Relaxed structures from a DFT study of an O vacancy near the interface of SiO2 on Si(110)

They can include metastable forms and reference structures, such as a clean host or a free molecule. Learned potentials proposed many of the starting structures, and made any amorphous part.

A reaction's end (H8O72Si152), relaxed in r2SCAN:
232
Lattice="10.8886 0 0 0 11.5491 0 -0.1241 0.8352 31.0585" pbc="T T T"
Si 1.519 4.102 0.507
Si 1.488 0.327 0.603
Si 7.912 2.156 0.612
Si 7.951 6.104 0.634
Si 2.894 2.204 0.74
Si 2.852 6.049 0.687
Si 1.425 7.907 0.668
Si 2.711 9.877 0.694
Si 6.579 0.225 0.776
Si 6.673 4.143 0.828
Si 6.667 8.05 0.841
Si 8.036 9.951 0.779
Si 9.485 2.2 2.424
Si 0.013 4.117 2.407
Si 9.509 6.047 2.443
Si -0.004 0.3 2.48
Si 10.869 7.968 2.544
Si 9.516 9.916 2.599
Si 5.333 0.256 2.733
Si 4.062 6.049 2.699
Si 3.978 9.893 2.684
Si 4.05 2.219 2.759
Si 5.401 4.13 2.767
Si 5.371 8.005 2.765
Si 8.176 2.198 4.445
Si 1.284 0.286 4.493
Si 1.276 4.129 4.454
Si 8.181 6.046 4.453
Si 1.287 7.97 4.525
Si 8.171 9.904 4.546
Si 6.806 0.274 4.554
Si 2.631 2.211 4.593
Si 6.828 4.125 4.59
Si 2.643 6.047 4.555
Si 6.819 7.975 4.589
Si 2.627 9.902 4.575
Si 10.851 0.277 6.448
Si 9.493 2.197 6.414
Si 10.845 4.126 6.417
Si 9.492 6.051 6.424
Si 5.419 0.278 6.465
Si 4.048 2.204 6.477
Si 5.426 4.124 6.483
Si 4.048 6.043 6.46
Si 5.418 7.97 6.486
Si 10.85 7.971 6.47
Si 4.049 9.9 6.465
Si 9.5 9.9 6.482
Si 1.341 0.272 8.373
Si 6.769 0.274 8.395
Si 2.699 2.2 8.4
Si 8.134 2.198 8.353
Si 1.332 4.122 8.354
Si 6.773 4.122 8.407
Si 2.701 6.044 8.392
Si 8.131 6.05 8.36
Si 1.342 7.97 8.389
Si 6.767 7.971 8.417
Si 2.705 9.896 8.404
Si 8.13 9.896 8.397
Si 4.054 2.196 10.327
Si 9.503 2.193 10.279
Si -0.026 4.123 10.288
Si 5.418 4.121 10.331
Si 4.057 6.045 10.324
Si 9.502 6.05 10.283
Si -0.015 7.97 10.322
Si 4.058 9.893 10.342
Si 9.507 9.891 10.311
Si -0.022 11.817 10.303
Si 5.417 11.82 10.324
Si 5.42 7.97 10.352
Si 2.684 2.192 12.241
Si 8.146 2.19 12.209
Si 1.333 4.126 12.226
Si 6.789 4.121 12.243
Si 8.15 6.048 12.216
Si 8.159 9.889 12.241
Si 1.333 11.809 12.241
Si 6.791 11.807 12.237
Si 2.702 6.046 12.25
Si 1.339 7.971 12.267
Si 6.786 7.976 12.28
Si 2.705 9.894 12.28
Si 4.076 2.177 14.137
Si 9.528 2.186 14.114
Si 9.508 6.052 14.138
Si -0.017 4.116 14.159
Si 5.421 4.107 14.163
Si 4.083 6.058 14.167
Si -0.014 7.968 14.206
Si 5.425 7.982 14.221
Si 4.047 9.896 14.235
Si 9.502 9.881 14.179
Si -0.018 11.806 14.174
Si 5.43 11.816 14.16
Si 1.458 4.096 16.01
Si 8.101 6.039 16.019
Si 2.775 2.155 16.08
Si 8.232 2.195 16.056
Si 6.802 4.085 16.065
Si 2.717 6.054 16.075
Si 8.089 9.891 16.07
Si 1.328 11.84 16.117
Si 6.802 11.847 16.072
Si 1.307 7.959 16.177
Si 6.715 7.97 16.203
Si 2.678 9.891 16.191
Si 9.529 5.925 17.856
Si 4.127 2.162 18.02
Si 9.652 2.33 17.973
Si 5.458 4.091 18.005
Si 0.215 4.183 17.953
Si 4.031 5.955 18.02
Si 10.705 7.954 18.043
Si 9.438 9.949 17.97
Si 5.473 11.784 18.012
Si -0.038 11.816 18.059
Si 5.284 7.918 18.164
Si 4.003 9.964 18.176
H 3.227 2.178 19.213
O 8.598 2.756 19.175
O 8.59 5.509 19.156
O 6.45 11.7 19.338
O 6.364 4.117 19.39
O 1.036 4.322 19.401
O 3.17 5.852 19.422
O 8.553 10.072 19.362
O 0.874 11.607 19.416
O 6.126 7.654 19.577
O 3.146 10.288 19.562
Si 7.941 4.135 19.729
Si 1.953 5.305 20.331
Si 0.323 7.926 20.331
Si 7.452 10.833 20.26
Si 1.789 10.674 20.377
O 1.096 6.582 20.834
O 1.081 9.284 20.797
H 9.885 7.931 20.977
Si 6.12 8.171 21.102
O 6.678 9.688 21.101
O 8.221 4.138 21.294
O 8.117 11.868 21.308
O 2.5 4.543 21.648
O 4.624 8.228 21.737
O 1.994 11.501 21.741
O 6.967 7.18 22.086
O 4.994 3.994 22.375
O 3.108 2.133 22.493
Si 3.404 3.721 22.714
Si 8.714 4.584 22.742
Si 7.708 0.809 22.795
O 6.64 2.01 22.778
O 9.178 6.143 22.819
Si 2.093 0.98 22.983
O 9.952 3.667 23.197
Si 8.084 7.257 23.275
Si 4.419 8.348 23.338
O 0.708 1.679 23.448
Si 6.109 3.396 23.405
O 8.395 8.853 23.43
O 6.983 11.148 23.548
O 9.033 1.22 23.6
O 7.394 4.349 23.665
H 0.744 5.168 23.683
O 3.178 9.292 23.704
H 1.1 5.788 23.872
O 4.049 6.875 23.924
Si 10.198 2.262 23.969
O 5.789 8.909 24.016
Si 7.202 9.697 24.179
O 2.664 11.751 24.285
H 0.34 9.183 24.623
O 0.765 10.042 24.621
Si 2.365 10.229 24.748
O 5.336 3.23 24.833
O 7.793 6.851 24.837
Si 3.788 3.745 25.073
Si 3.539 6.7 25.456
O 10.121 2.558 25.565
O 1.964 7.087 25.594
O 7.582 9.918 25.734
O 3.785 5.168 25.88
O 10.255 7.217 25.892
O 3.067 2.67 26.059
O 9.084 4.915 26.123
Si 8.791 6.505 26.07
H 6.582 12.226 26.242
O 4.373 7.753 26.345
O 2.875 9.946 26.264
Si 9.464 3.464 26.733
Si 0.775 7.087 26.69
Si 6.744 10.87 26.764
Si 4.072 9.19 27.046
O 5.318 10.18 26.985
O 8.13 2.818 27.397
O 8.121 7.073 27.422
O 1.368 1.297 27.542
Si 2.633 2.299 27.568
O 0.872 5.769 27.587
O 0.986 8.317 27.696
O 10.483 3.598 27.986
O 7.475 10.915 28.204
O 9.865 12.054 28.34
O 3.8 1.559 28.427
O 2.201 3.65 28.36
Si 0.826 4.48 28.539
O 9.668 9.452 28.495
O 3.823 8.818 28.604
O 7.455 4.974 28.727
Si 0.545 12.141 28.734
Si 7.473 3.375 28.77
Si 7.429 6.571 28.787
O 5.937 2.916 28.855
O 5.901 7.11 28.871
Si 0.338 9.2 28.861
O 1.103 10.628 28.925
Si 8.921 10.841 28.869
Si 4.779 2.09 29.602
Si 4.744 7.96 29.629
O 8.313 2.9 30.087
O 0.622 4.889 30.091
O 8.298 7.034 30.088
O 0.688 1.36 30.156
O 0.45 8.521 30.32
O 3.759 6.967 30.446
O 5.486 0.92 30.478
O 8.832 10.918 30.477
O 3.928 3.02 30.616
O 5.49 8.989 30.626
H 3.529 10.712 30.61
H 5.576 5.025 30.766

A reaction's end (H8O72Si152), relaxed in r2SCAN:
232
Lattice="10.8886 0 0 0 11.5491 0 -0.1241 0.8352 31.0585" pbc="T T T"
Si 1.524 0.305 0.607
Si 1.515 4.089 0.55
Si 7.96 6.062 0.639
Si 7.94 2.161 0.655
Si 2.863 6.037 0.687
Si 1.44 7.889 0.674
Si 2.739 9.853 0.709
Si 2.917 2.204 0.804
Si 6.699 8.028 0.842
Si 8.104 9.907 0.819
Si 6.685 0.195 0.934
Si 6.671 4.124 0.874
Si 9.524 2.197 2.443
Si 9.526 6.036 2.448
Si 0.036 0.294 2.491
Si 0.039 4.114 2.451
Si 0.01 7.946 2.558
Si 9.573 9.897 2.626
Si 4.075 6.039 2.698
Si 4.007 9.877 2.698
Si 5.353 0.247 2.817
Si 4.049 2.2 2.828
Si 5.394 4.113 2.798
Si 5.396 7.988 2.765
Si 1.303 0.278 4.51
Si 8.194 2.195 4.453
Si 1.297 4.13 4.484
Si 8.195 6.041 4.454
Si 1.31 7.961 4.536
Si 6.831 0.269 4.609
Si 2.636 2.205 4.647
Si 6.844 4.12 4.6
Si 2.665 6.044 4.558
Si 6.839 7.971 4.591
Si 2.647 9.894 4.581
Si 8.194 9.898 4.553
Si 9.508 2.199 6.417
Si 10.853 4.131 6.424
Si 4.071 6.047 6.449
Si 9.501 6.055 6.425
Si 5.431 0.278 6.497
Si 10.86 0.276 6.453
Si 4.067 2.207 6.507
Si 5.442 4.126 6.49
Si 5.435 7.975 6.483
Si 10.861 7.971 6.47
Si 4.064 9.9 6.47
Si 9.513 9.899 6.488
Si 8.14 2.205 8.347
Si 1.343 4.132 8.345
Si 1.351 0.28 8.372
Si 6.78 0.28 8.412
Si 2.705 2.209 8.411
Si 6.785 4.13 8.409
Si 2.711 6.054 8.364
Si 8.136 6.06 8.354
Si 1.351 7.977 8.383
Si 6.776 7.983 8.412
Si 2.711 9.903 8.399
Si 8.138 9.905 8.396
Si -0.018 0.284 10.293
Si 5.417 0.283 10.326
Si 4.06 2.211 10.329
Si 9.509 2.207 10.263
Si -0.027 4.139 10.261
Si 5.422 4.136 10.324
Si 4.067 6.062 10.281
Si 9.505 6.066 10.271
Si -0.014 7.985 10.309
Si 5.423 7.989 10.338
Si 4.058 9.908 10.335
Si 9.515 9.907 10.302
Si 2.682 2.215 12.23
Si 8.144 2.207 12.185
Si 1.332 4.148 12.182
Si 6.794 4.139 12.232
Si 2.697 6.071 12.177
Si 8.147 6.071 12.197
Si 1.334 7.992 12.249
Si 8.164 9.914 12.225
Si 1.33 11.836 12.231
Si 6.79 11.825 12.228
Si 6.792 8.004 12.26
Si 2.693 9.917 12.261
Si 4.072 2.2 14.122
Si 9.515 2.215 14.089
Si -0.03 4.144 14.095
Si 5.413 4.132 14.141
Si 4.098 6.091 14.052
Si 9.496 6.08 14.118
Si 5.419 11.836 14.14
Si -0.021 7.995 14.189
Si 5.417 8.025 14.186
Si 4.031 9.925 14.21
Si 9.508 9.914 14.158
Si -0.022 11.841 14.162
Si 1.462 4.128 15.91
Si 2.721 6.09 15.912
Si 8.188 2.231 16.012
Si 8.051 6.09 15.975
Si 8.105 9.934 16.049
Si 6.791 11.873 16.044
Si 2.769 2.183 16.061
Si 6.756 4.131 16.07
Si 1.322 11.867 16.108
Si 1.3 7.982 16.154
Si 6.716 8.036 16.163
Si 2.666 9.915 16.167
Si 0.117 4.227 17.763
Si 9.47 5.982 17.794
Si 4.029 6.07 17.829
Si 9.611 2.345 17.906
Si 4.111 2.203 18.01
Si 5.413 4.156 18.037
Si 10.71 7.968 18.046
Si 9.434 9.967 17.969
Si -0.049 11.839 18.049
Si 5.463 11.826 17.98
Si 5.308 7.984 18.121
Si 3.997 10.01 18.144
O 2.874 6.235 18.99
O 8.568 2.791 19.111
O 8.585 5.539 19.126
H 3.195 2.16 19.187
O 0.918 4.415 19.2
O 6.43 11.717 19.312
O 6.349 4.179 19.406
O 8.538 10.097 19.356
O 0.851 11.617 19.415
O 3.152 10.338 19.537
O 6.064 7.663 19.574
Si 7.942 4.166 19.706
Si 1.93 5.402 19.988
Si 7.421 10.851 20.244
Si 0.367 7.922 20.345
Si 1.798 10.704 20.367
O 2.886 4.433 20.837
O 1.127 6.542 20.826
O 1.134 9.288 20.792
H 9.945 7.938 21.021
Si 6.09 8.182 21.102
O 6.645 9.702 21.079
O 8.284 4.126 21.262
O 8.058 11.897 21.301
O 2.016 11.562 21.715
O 4.611 8.226 21.777
O 6.96 7.2 22.078
Si 3.268 3.901 22.306
O 2.946 2.313 22.457
O 4.873 4.086 22.521
O 6.51 2.024 22.728
Si 8.706 4.589 22.73
Si 7.617 0.849 22.775
O 9.162 6.152 22.803
Si 2.055 1.06 22.952
H 2.47 4.737 23.2
O 9.949 3.716 23.262
Si 8.075 7.265 23.274
O 0.619 1.627 23.441
Si 6.038 3.408 23.421
Si 4.421 8.348 23.383
O 8.387 8.862 23.432
O 6.945 11.163 23.542
O 8.918 1.317 23.587
O 7.348 4.348 23.601
O 3.203 9.329 23.739
Si 10.144 2.275 23.984
O 4.066 6.876 23.978
O 5.801 8.903 24.046
Si 7.201 9.717 24.179
O 2.704 11.844 24.238
H 2.864 3.388 24.644
O 0.8 10.147 24.602
H 0.378 9.287 24.655
Si 2.402 10.323 24.74
O 7.81 6.834 24.838
O 5.404 3.177 24.899
Si 3.574 6.64 25.506
O 10.092 2.503 25.595
Si 3.979 3.59 25.55
O 1.967 6.876 25.62
O 7.606 9.947 25.727
O 10.266 7.104 25.936
O 3.981 5.157 26.003
O 9.029 4.84 26.139
Si 8.779 6.438 26.079
O 2.882 10.027 26.267
H 6.614 12.24 26.293
O 4.309 7.78 26.375
Si 0.79 6.975 26.725
O 3.685 2.572 26.751
Si 9.43 3.402 26.768
Si 6.763 10.869 26.777
O 5.33 10.185 26.963
Si 4.056 9.231 27.054
O 8.099 2.752 27.435
O 8.099 6.989 27.433
O 1.419 1.285 27.605
O 0.886 5.704 27.693
O 1.01 8.259 27.672
Si 2.702 2.203 27.952
O 10.454 3.552 28.02
O 7.488 10.858 28.222
O 9.881 11.995 28.33
O 9.687 9.394 28.506
O 2.152 3.583 28.605
Si 0.768 4.422 28.65
O 3.83 8.877 28.622
O 7.266 4.895 28.69
Si 7.396 3.299 28.791
Si 7.368 6.494 28.78
Si 0.364 9.142 28.848
Si 0.552 12.084 28.75
O 5.898 2.708 28.895
O 5.876 7.121 28.855
O 1.123 10.574 28.905
Si 8.938 10.785 28.879
O 3.619 1.347 28.975
Si 4.742 7.984 29.628
Si 4.815 1.988 29.848
O 8.277 2.908 30.109
O 8.267 6.905 30.079
O 0.663 1.289 30.184
O 0.515 4.852 30.19
O 0.486 8.479 30.315
O 3.752 6.986 30.436
O 8.853 10.886 30.485
O 5.519 8.984 30.632
H 3.555 10.663 30.628
O 5.556 0.831 30.681
O 4.095 3.059 30.828
H 5.606 5.034 30.788

A reaction's end (H8O72Si152), relaxed in r2SCAN:
232
Lattice="10.8886 0 0 0 11.5491 0 -0.1241 0.8352 31.0585" pbc="T T T"
Si 1.513 4.094 0.513
Si 1.489 0.322 0.606
Si 7.91 2.155 0.623
Si 7.947 6.104 0.636
Si 2.849 6.04 0.688
Si 1.425 7.901 0.655
Si 2.71 9.872 0.694
Si 6.577 0.222 0.781
Si 2.891 2.2 0.751
Si 6.67 4.141 0.833
Si 6.662 8.048 0.84
Si 8.034 9.948 0.778
Si 9.483 2.196 2.431
Si 0.009 4.114 2.411
Si 9.506 6.045 2.445
Si -0.007 0.295 2.48
Si 10.868 7.965 2.535
Si 9.512 9.912 2.599
Si 5.331 0.252 2.738
Si 4.058 6.046 2.701
Si 3.975 9.889 2.686
Si 4.051 2.216 2.766
Si 5.399 4.128 2.771
Si 5.368 8.002 2.766
Si 8.173 2.195 4.45
Si 1.281 0.283 4.494
Si 1.274 4.126 4.458
Si 8.18 6.045 4.455
Si 1.283 7.968 4.521
Si 8.17 9.9 4.548
Si 6.804 0.27 4.557
Si 2.629 2.208 4.596
Si 6.827 4.123 4.593
Si 2.64 6.045 4.558
Si 6.816 7.972 4.591
Si 2.623 9.899 4.576
Si 10.849 0.275 6.45
Si 9.491 2.195 6.418
Si 10.844 4.124 6.421
Si 9.49 6.05 6.426
Si 5.416 0.276 6.468
Si 4.046 2.202 6.481
Si 5.424 4.122 6.486
Si 4.046 6.042 6.463
Si 5.416 7.968 6.488
Si 10.848 7.968 6.469
Si 4.047 9.897 6.467
Si 9.498 9.897 6.483
Si 1.339 0.27 8.375
Si 6.768 0.271 8.397
Si 2.697 2.198 8.404
Si 8.132 2.196 8.357
Si 1.33 4.121 8.358
Si 6.771 4.121 8.41
Si 2.7 6.042 8.395
Si 8.129 6.048 8.362
Si 1.34 7.968 8.389
Si 6.765 7.969 8.419
Si 2.703 9.894 8.406
Si 8.128 9.894 8.399
Si 4.052 2.194 10.33
Si 9.502 2.192 10.282
Si -0.028 4.122 10.292
Si 5.416 4.119 10.335
Si 4.056 6.044 10.329
Si 9.501 6.048 10.285
Si -0.016 7.968 10.323
Si 4.056 9.892 10.345
Si 9.506 9.889 10.313
Si -0.023 11.815 10.306
Si 5.415 11.818 10.327
Si 5.418 7.968 10.355
Si 2.684 2.191 12.245
Si 8.145 2.189 12.213
Si 1.332 4.124 12.231
Si 6.788 4.119 12.248
Si 8.15 6.046 12.217
Si 8.158 9.887 12.243
Si 1.332 11.807 12.244
Si 6.79 11.805 12.239
Si 2.702 6.044 12.256
Si 1.339 7.969 12.268
Si 6.785 7.973 12.283
Si 2.704 9.892 12.282
Si 4.076 2.175 14.141
Si 9.527 2.184 14.118
Si 9.507 6.049 14.138
Si -0.017 4.114 14.166
Si 5.421 4.105 14.169
Si 4.082 6.056 14.174
Si -0.014 7.966 14.207
Si 5.424 7.979 14.224
Si 4.047 9.894 14.238
Si 9.501 9.878 14.18
Si -0.019 11.804 14.177
Si 5.429 11.815 14.162
Si 1.458 4.094 16.02
Si 8.102 6.037 16.02
Si 2.776 2.153 16.084
Si 8.232 2.194 16.059
Si 6.802 4.084 16.073
Si 2.718 6.051 16.085
Si 8.087 9.888 16.069
Si 1.328 11.838 16.119
Si 6.801 11.845 16.073
Si 1.308 7.956 16.178
Si 6.714 7.966 16.207
Si 2.677 9.888 16.193
Si 9.532 5.924 17.855
Si 4.128 2.159 18.025
Si 9.652 2.33 17.976
Si 5.46 4.088 18.017
Si 0.218 4.182 17.966
Si 4.028 5.949 18.037
Si 10.707 7.954 18.041
Si 9.439 9.946 17.965
Si 5.47 11.778 18.011
Si -0.04 11.816 18.06
Si 5.283 7.913 18.17
Si 4 9.96 18.179
O 8.582 5.512 19.148
H 3.227 2.172 19.217
O 8.594 2.755 19.174
O 6.448 11.691 19.336
O 6.364 4.115 19.404
O 1.034 4.322 19.419
O 3.173 5.84 19.443
O 8.551 10.063 19.355
O 0.873 11.609 19.417
O 6.132 7.65 19.579
O 3.142 10.285 19.566
Si 7.945 4.137 19.73
Si 0.317 7.931 20.331
Si 7.453 10.826 20.254
Si 1.947 5.308 20.351
Si 1.786 10.676 20.379
O 1.089 6.589 20.841
O 1.073 9.289 20.8
H 9.876 7.936 20.971
Si 6.129 8.166 21.104
O 6.685 9.683 21.103
O 8.252 4.147 21.289
O 8.122 11.865 21.295
O 2.479 4.567 21.69
O 4.633 8.224 21.739
O 1.99 11.504 21.743
O 6.98 7.177 22.086
O 4.996 3.996 22.367
O 3.102 2.14 22.481
Si 3.409 3.723 22.721
Si 8.733 4.59 22.742
Si 7.713 0.811 22.779
O 6.646 2.013 22.757
O 9.197 6.15 22.834
Si 2.096 0.984 22.984
O 9.969 3.677 23.206
Si 8.091 7.259 23.281
Si 4.426 8.347 23.339
Si 6.119 3.398 23.391
O 8.401 8.854 23.437
O 0.715 1.679 23.466
O 6.99 11.152 23.54
O 9.041 1.225 23.572
O 7.402 4.352 23.65
O 3.185 9.29 23.704
O 4.056 6.872 23.921
Si 10.199 2.263 23.97
O 5.795 8.913 24.017
Si 7.207 9.704 24.178
O 2.682 11.756 24.279
H 0.824 4.803 24.565
H 0.358 9.19 24.593
O 0.778 10.052 24.621
Si 2.379 10.235 24.746
O 5.357 3.227 24.825
O 7.784 6.849 24.838
Si 3.81 3.739 25.071
H 1.074 4.447 25.166
Si 3.531 6.69 25.446
O 10.085 2.532 25.568
O 1.95 7.061 25.568
O 7.584 9.93 25.733
O 3.797 5.162 25.875
O 10.247 7.192 25.885
O 3.09 2.664 26.059
O 9.057 4.901 26.123
Si 8.779 6.494 26.07
H 6.547 12.219 26.247
O 4.353 7.745 26.344
O 2.89 9.957 26.262
Si 9.449 3.453 26.734
Si 0.772 7.083 26.676
Si 6.739 10.866 26.77
O 5.332 10.148 27.009
Si 4.068 9.18 27.051
O 8.125 2.807 27.414
O 8.117 7.069 27.424
O 1.372 1.304 27.538
Si 2.64 2.303 27.566
O 0.873 5.794 27.617
O 0.982 8.337 27.654
O 10.487 3.605 27.97
O 7.482 10.928 28.203
O 2.203 3.66 28.345
O 9.872 12.059 28.345
O 3.799 1.562 28.434
Si 0.825 4.484 28.539
O 9.673 9.457 28.493
O 3.809 8.804 28.607
O 7.459 4.973 28.735
Si 0.553 12.144 28.731
Si 7.471 3.373 28.784
Si 7.426 6.57 28.79
Si 0.346 9.203 28.841
O 5.933 2.922 28.87
O 5.897 7.105 28.871
O 1.112 10.631 28.915
Si 8.927 10.846 28.87
Si 4.775 2.092 29.611
Si 4.738 7.951 29.63
O 8.313 2.898 30.098
O 0.618 4.868 30.097
O 8.294 7.037 30.09
O 0.7 1.361 30.153
O 0.47 8.512 30.295
O 5.481 0.921 30.485
O 3.759 6.954 30.451
O 8.833 10.917 30.477
O 3.92 3.021 30.622
O 5.483 8.983 30.625
H 3.531 10.712 30.612
H 5.574 5.019 30.77

A reaction's end (H8O72Si152), relaxed in r2SCAN:
232
Lattice="10.8886 0 0 0 11.5491 0 -0.1241 0.8352 31.0585" pbc="T T T"
Si 1.523 0.304 0.609
Si 1.515 4.088 0.552
Si 7.96 6.06 0.641
Si 7.939 2.159 0.656
Si 2.863 6.036 0.688
Si 1.439 7.888 0.677
Si 2.738 9.852 0.711
Si 2.916 2.202 0.805
Si 6.698 8.026 0.844
Si 8.104 9.905 0.821
Si 6.685 0.193 0.935
Si 6.67 4.122 0.875
Si 9.524 2.196 2.444
Si 9.525 6.034 2.45
Si 0.036 0.293 2.492
Si 0.039 4.113 2.453
Si 0.01 7.944 2.56
Si 9.573 9.896 2.628
Si 4.075 6.038 2.7
Si 4.006 9.876 2.699
Si 5.353 0.245 2.818
Si 4.048 2.198 2.829
Si 5.394 4.112 2.8
Si 5.396 7.986 2.767
Si 1.303 0.276 4.512
Si 8.194 2.193 4.454
Si 1.297 4.128 4.485
Si 8.194 6.039 4.456
Si 1.31 7.959 4.538
Si 6.831 0.268 4.611
Si 2.636 2.203 4.648
Si 6.843 4.118 4.602
Si 2.665 6.043 4.559
Si 6.838 7.969 4.593
Si 2.646 9.893 4.583
Si 8.193 9.897 4.555
Si 9.507 2.197 6.418
Si 10.853 4.13 6.426
Si 9.501 6.053 6.426
Si 5.431 0.277 6.499
Si 10.86 0.274 6.454
Si 4.067 2.205 6.508
Si 5.441 4.124 6.492
Si 4.071 6.045 6.451
Si 5.434 7.973 6.485
Si 10.861 7.969 6.472
Si 4.063 9.899 6.472
Si 9.513 9.897 6.49
Si 8.14 2.203 8.349
Si 1.343 4.131 8.346
Si 1.351 0.279 8.374
Si 6.78 0.278 8.414
Si 2.705 2.207 8.413
Si 6.785 4.128 8.41
Si 2.711 6.052 8.365
Si 8.135 6.059 8.356
Si 1.351 7.975 8.385
Si 6.776 7.981 8.414
Si 2.711 9.901 8.401
Si 8.138 9.903 8.398
Si -0.018 0.282 10.295
Si 5.417 0.282 10.327
Si 4.06 2.209 10.331
Si 9.509 2.205 10.265
Si -0.027 4.137 10.262
Si 5.422 4.134 10.325
Si 4.067 6.06 10.282
Si 9.505 6.064 10.273
Si -0.014 7.983 10.31
Si 5.422 7.988 10.339
Si 4.058 9.906 10.337
Si 9.515 9.905 10.303
Si 2.682 2.213 12.232
Si 8.144 2.205 12.187
Si 1.332 4.146 12.183
Si 6.794 4.137 12.234
Si 2.697 6.069 12.179
Si 8.147 6.07 12.199
Si 8.164 9.913 12.227
Si 1.33 11.834 12.232
Si 6.79 11.823 12.23
Si 1.334 7.99 12.25
Si 6.792 8.002 12.262
Si 2.693 9.915 12.263
Si 4.072 2.199 14.124
Si 9.515 2.213 14.091
Si -0.03 4.142 14.097
Si 5.413 4.13 14.142
Si 4.098 6.09 14.054
Si 9.496 6.078 14.12
Si 5.419 11.834 14.141
Si -0.021 7.993 14.19
Si 5.417 8.023 14.187
Si 4.031 9.923 14.211
Si 9.508 9.913 14.16
Si -0.022 11.839 14.164
Si 1.462 4.126 15.912
Si 2.721 6.089 15.913
Si 8.188 2.229 16.014
Si 8.051 6.088 15.977
Si 6.79 11.871 16.045
Si 2.768 2.182 16.062
Si 6.756 4.129 16.072
Si 8.105 9.932 16.05
Si 1.322 11.866 16.109
Si 1.299 7.98 16.156
Si 6.716 8.034 16.165
Si 2.666 9.913 16.168
Si 0.116 4.226 17.764
Si 9.469 5.98 17.795
Si 4.029 6.068 17.83
Si 9.611 2.344 17.908
Si 4.11 2.201 18.012
Si 5.413 4.154 18.038
Si 10.71 7.966 18.048
Si 9.434 9.966 17.971
Si -0.05 11.837 18.05
Si 5.463 11.825 17.981
Si 5.308 7.982 18.123
Si 3.997 10.008 18.145
O 2.873 6.233 18.991
O 8.568 2.79 19.114
O 8.585 5.537 19.127
H 3.194 2.159 19.188
O 0.918 4.413 19.202
O 6.43 11.716 19.313
O 6.348 4.178 19.408
O 8.537 10.096 19.358
O 0.85 11.615 19.416
O 3.151 10.336 19.538
O 6.064 7.662 19.576
Si 7.941 4.165 19.708
Si 1.93 5.4 19.99
Si 7.421 10.85 20.246
Si 0.367 7.919 20.347
Si 1.797 10.702 20.368
O 2.887 4.43 20.837
O 1.129 6.54 20.828
O 1.134 9.286 20.794
H 9.947 7.934 21.025
Si 6.09 8.18 21.104
O 6.644 9.701 21.081
O 8.282 4.126 21.264
O 8.057 11.896 21.303
O 2.016 11.56 21.716
O 4.61 8.225 21.779
O 6.96 7.199 22.079
Si 3.267 3.899 22.308
O 2.946 2.312 22.459
O 4.87 4.085 22.527
O 6.509 2.023 22.729
Si 8.705 4.588 22.732
Si 7.616 0.849 22.777
O 9.161 6.151 22.805
Si 2.054 1.058 22.953
H 2.465 4.735 23.198
O 9.947 3.715 23.264
Si 8.074 7.265 23.276
O 0.616 1.626 23.44
Si 6.037 3.407 23.424
Si 4.42 8.348 23.386
O 8.385 8.862 23.434
O 6.942 11.162 23.544
O 8.915 1.316 23.591
O 7.347 4.347 23.604
O 3.201 9.328 23.74
Si 10.143 2.274 23.985
O 4.066 6.875 23.981
O 5.8 8.902 24.048
Si 7.199 9.717 24.18
O 2.699 11.841 24.24
H 2.865 3.391 24.645
O 0.797 10.142 24.605
H 0.373 9.283 24.653
Si 2.399 10.32 24.742
O 7.811 6.834 24.84
O 5.405 3.176 24.903
Si 3.576 6.64 25.509
O 10.093 2.502 25.596
Si 3.98 3.59 25.553
O 1.968 6.875 25.623
O 7.605 9.948 25.728
O 10.267 7.104 25.939
O 3.983 5.157 26.007
O 9.03 4.84 26.141
Si 8.78 6.437 26.081
O 2.879 10.025 26.269
H 6.618 12.242 26.297
O 4.31 7.78 26.378
Si 0.791 6.974 26.727
O 3.683 2.571 26.753
Si 9.43 3.401 26.769
Si 6.763 10.87 26.778
O 5.328 10.189 26.96
Si 4.056 9.232 27.054
O 8.099 2.751 27.436
O 8.1 6.987 27.436
O 1.417 1.283 27.607
O 0.886 5.7 27.694
O 1.01 8.255 27.677
Si 2.7 2.2 27.954
O 10.453 3.55 28.022
O 7.486 10.853 28.224
O 9.879 11.992 28.332
O 9.686 9.391 28.508
O 2.151 3.58 28.608
O 3.832 8.879 28.623
Si 0.767 4.42 28.652
O 7.264 4.894 28.691
Si 7.395 3.297 28.792
Si 7.368 6.492 28.782
Si 0.55 12.082 28.752
O 5.897 2.705 28.896
O 5.876 7.121 28.857
Si 0.362 9.14 28.851
O 1.121 10.572 28.908
Si 8.937 10.782 28.88
O 3.618 1.344 28.976
Si 4.742 7.984 29.63
Si 4.814 1.986 29.849
O 8.276 2.907 30.11
O 8.267 6.902 30.081
O 0.661 1.287 30.185
O 0.514 4.852 30.192
O 0.483 8.479 30.318
O 3.751 6.987 30.437
O 8.852 10.884 30.487
O 5.519 8.983 30.634
H 3.553 10.662 30.629
O 5.555 0.828 30.682
O 4.095 3.057 30.828
H 5.605 5.033 30.789
